First-principles data

| Compound | Space group | Method | Average volume per atom [Å^3/atom] |
|---|---|---|---|
| LuCuNBr | P3m1, #156 | PBE | 19.0 |